CsPbAsCl$_{6}$ (P312, no. 149) | r²SCAN+rVV10 | occupied As 4s band centre relative to the VBM: -8.84 eV | 4p-projected electron count per As site in the occupied bands: 2.2 | 3p-projected electron count per Cl site in the occupied bands: 5.5 | occupied Cl 3p band centre relative to the VBM: -1.83 eV
Hf$_{2}$NiP (P2$_{1}$/m, no. 11) | DFT-r2SCAN | mean imaginary part of the interband dielectric function from 800 to 2500 nm: 35